Calculated properties

Task: estimate the DFT (r2SCAN) result for Ag5LaMg7 (Imm2, no. 44).
Answer: shear modulus 22.9 GPa, elastic modulus 60.8 GPa, Poisson ratio (ν) 0.33, theoretical density 5.22 g/cc, bulk modulus of elasticity 59.6 GPa and universal anisotropy index (5G_V/G_R + K_V/K_R − 6) 0.97

Task: estimate the DFT (r2SCAN) result for calcium amide (P21/c, no. 14).
Answer: effective mass m_n* for electrons 4° away from the a axis 0.47 m0 and electron effective mass perpendicular to that direction 0.49 m0

Task: estimate the DFT (r2SCAN) result for Al4La3Y (P4/mmm, no. 123).
Answer: optical dielectric constant (real part, 633 nm) -6.8 and imaginary part of the dielectric constant at a wavelength of 633 nm 26

Task: estimate the DFT (r2SCAN) result for Hf2Mn (Cmcm, no. 63).
Answer: formation energy 0.00 eV/atom

Q: What does r2SCAN+rVV10 give for Ag2RbS4Sb (P3221, no. 154)?
A: The energy separation between the two highest valence bands is 0.10 eV.

Task: estimate the DFT (r2SCAN) result for CrNi2Rh (Pmm2, no. 25).
Answer: average volume per atom 11.9 Å³/atom

Task: estimate the DFT (r2SCAN) result for O8Sr6Ti (Fm-3m, no. 225).
Answer: per-atom electron population of the occupied Ti(3d) states 2.0, occupied Ti 3d band centre relative to the VBM -2.10 eV, per-atom electron population of the occupied O(2p) states 5.3 and occupied O 2p band centre relative to the VBM -1.19 eV

Q: What does DFT (r2SCAN) give for MgGa2O4 (Cm)?
A: The Ga–O nearest-neighbor distance is 1.85 Å and the Mg–O nearest-neighbor distance is 1.94 Å.

Q: What does r2SCAN+rVV10 give for HoRb2Se4Sm (P2/m, no. 10)?
A: The mean net atomic charge of Rb from Bader analysis is 0.79 e, the mean net atomic charge of Sm from Bader analysis is 1.88 e, the mean net atomic charge of Ho from Bader analysis is 1.91 e and the mean net atomic charge of Se from Bader analysis is -1.34 e.

Q: What does r2SCAN with spin–orbit coupling give for Cs2Zn3SiAs4 (C222)?
A: The spin-splitting energy ΔE (VB) is 0.00 meV, the coefficient α of the SOC-induced valence-band spin splitting is 0.08 eV Å, the conduction-electron spin splitting is 0.00 meV and the conduction-band spin-splitting coefficient α is 0.06 eV Å.

Q: What does DFT (r2SCAN) give for Ba3In7Pt4 (C2/m, no. 12)?
A: The Drude plasma frequency is 3.16 eV, the Fermi-surface rms average of v_F is 4.83 ×10⁵ m/s, the product of electrical resistivity ρ and carrier mean free path λ is 25.5 ×10⁻¹⁶ Ω m², the smallest principal plasma frequency is 2.41 eV, the maximum plasma energy ħω_p is 4.15 eV and the product of bulk resistivity and mean free path (ρ_0λ) along the optimal axis is 15.4 ×10⁻¹⁶ Ω m².

Q: What does DFT (r2SCAN) give for AgAu5 (P4/mmm)?
A: The wavelength at the reflectance minimum is 430 nm and the reflectance at the dip is 39 %.

Q: What does DFT (r2SCAN) give for Li3AlN2 (Ia-3)?
A: The n-type DOS effective mass is 0.74 m0, the effective density of states in the conduction band at 300 K is 1.6e+19 cm^-3, the energy separation to the next conduction band is 0.00 eV, the effective mass of a hole (m*_h) is 1.8 m0, the DOS effective mass m*_DOS (holes) is 10 m0 and the 300 K effective density of valence-band states N_V is 8.3e+20 cm^-3.

Task: estimate the DFT (r2SCAN) result for CeRh3 (Pm-3m, no. 221).
Answer: 5d-projected local density of states at the Fermi level per eV per cerium atom 0.39, 4f-projected local density of states at the Fermi level per eV per cerium atom 0.32 and 4d-projected local density of states at the Fermi level per eV per rhodium atom 0.66

Q: What does DFT (r2SCAN) give for Ca4Ag2Sn (R-3m)?
A: The ρ × λ (worst axis) is 34.5 ×10⁻¹⁶ Ω m².

Task: estimate the DFT (r2SCAN) result for La4Ir2Ag5 (P2/m).
Answer: width of the photon-energy range with hyperbolic dispersion 0.00 eV and interband ε_2 averaged over 800–2500 nm 39

Task: estimate the DFT (r2SCAN) result for C3W4Y2Zn3 (C2/c, no. 15).
Answer: Bader volume averaged over Y sites 14.3 Å^3, Bader volume averaged over W sites 15.7 Å^3, Bader volume averaged over Zn sites 17.3 Å^3 and Bader volume averaged over C sites 10.7 Å^3

Q: What does r2SCAN+rVV10 give for MgTe2Zn (Pmn21, no. 31)?
A: The B_0 is 45 GPa.

Task: estimate the DFT (r2SCAN) result for BCrNO (Pmc21, no. 26).
Answer: second-order elastic constant C44 37.1 GPa, second-order elastic constant C55 100 GPa and second-order elastic constant C66 95.9 GPa

Task: estimate the DFT (r2SCAN) result for Ca5In4Pd (P4/mmm, no. 123).
Answer: width of the photon-energy range with hyperbolic dispersion 0.00 eV and interband ε_2 averaged over 800–2500 nm 17

Q: What does DFT (r2SCAN) give for CuTi6Zn (P4/mmm, no. 123)?
A: The formation energy is -0.04 eV/atom.

Task: estimate the DFT (r2SCAN) result for CuScZn (Amm2, no. 38).
Answer: Cu–Zn nearest-neighbor distance 2.52 Å, shortest Zn–Zn distance 2.53 Å and Sc–Cu nearest-neighbor distance 2.87 Å

Task: estimate the r2SCAN+U result for La2Mn2O7Ra (I4/mmm, no. 139).
Answer: V_zz at the Mn nucleus 1.11 ×10²¹ V/m², manganese electric field gradient (EFG) asymmetry parameter 0.00, absolute value of the nuclear quadrupole coupling constant of manganese 8.83 MHz and highest Mn NQR frequency 2.65 MHz

Task: estimate the r2SCAN+rVV10 result for AcK3Pm2Se6 (C2/m, no. 12).
Answer: formation energy -2.05 eV/atom